First-principles data

Q: What does a learned potential, harmonic, on a structure that the potential relaxed and DFT didn't give for BaAu2Tl3 (space group P6/mmm, hexagonal) (element: Ba)?
A: The frequency of the softest zone-centre optic mode with a machine-learning interatomic potential (negative when imaginary) is -33 cm^-1, the highest zone-centre mode wavenumber from an ML force field neglecting LO/TO splitting is 139 cm^-1, the lowest phonon frequency at cell-doubling wavevectors from a machine-learning potential (negative if imaginary) is -33 cm^-1, the wavenumber of the largest imaginary mode from a machine-learned force field (written as negative, 0 if absent) is -33 cm^-1 and the highest phonon wavenumber calculated with a machine-learning force field is 153 cm^-1.

Task: estimate the r2SCAN+rVV10 result for HgZn(AsO4)(OH) (space group Pnma, orthorhombic).
Answer: largest Brillouin scattering figure of merit n⁷p²/ρv 161.5 10⁻⁹ m² s/kg, mean refractive index change per unit pressure 5.43 10⁻³ per GPa, maximum stress-optic constant C 6.53 per TPa and highest AO figure of merit for longitudinal acoustic waves 4.90 10⁻¹⁵ s³/kg

Task: estimate the r2SCAN+rVV10 result for RbKPt (space group P4/nmm, tetragonal).
Answer: ρ_calc 5.27 g/cm³ and cohesive energy (E_coh) 2.59 eV/atom

Q: What does r2SCAN+rVV10 give for LiBeI3 (space group C2/m)?
A: The highest zone-centre vibrational wavenumber excluding the longitudinal-optical (LO) shift is 458 cm^-1.

Q: What does DFT (PBE) give for RbHf2SbS3 (space group Pm, monoclinic)?
A: The magnetic moment per atom is 0.0 μB per atom.

Q: What does r2SCAN+rVV10 give for Ca2IrSiCl (space group R3m, rhombohedral)?
A: The formation energy from the elements is -1.4 eV/atom.

Q: What does r2SCAN meta-GGA give for orthorhombic bismuth metasilicate (space group Cmc21, orthorhombic)?
A: The r2SCAN Boltzmann-transport lattice thermal conductivity κl along the best-conducting direction at 300 K is 3.15 W/m·K, the Λ at κ_cum/κL = 0.5 (r2SCAN phonon BTE, 300 K) is 3.8 nm, the r2SCAN-BTE orientationally averaged lattice thermal conductivity at 300 K in the isotopically pure limit is 1.94 W/m·K and the fractional four-phonon contribution to the inverse lifetime of heat-carrying phonons at 300 K from Boltzmann transport theory at the r2SCAN level is 21 %.

Q: What does r2SCAN meta-GGA give for HfTiH3 (space group Pma2, orthorhombic) (remark: the magnetic order is undecided)?
A: The magnetic moment per atom is 0.0 μB per atom.

Task: estimate the r2SCAN+D4, averaged at 300 K result for NbSeBr (space group C2/m, monoclinic).
Answer: direction-averaged hole mass 1.05 m₀

Q: What does r2SCAN+rVV10 give for BrCl6 (space group P622, hexagonal)?
A: The ρ_calc is 2.03 g/cm³, the decomposition energy (negative if stable) is 76 meV/atom and the cohesive energy (E_coh) is 1.45 eV/atom.

Q: What does r2SCAN+rVV10 give for KNdBi6 (space group Fm-3m)?
A: The ρ_calc is 9.69 g/cm³ and the DOS at the Fermi level is 0.562 per eV per atom.

Q: What does r2SCAN+rVV10 give for RbF3 (space group I4/mcm, tetragonal)?
A: The magnetic moment per atom is 0.0 μB per atom.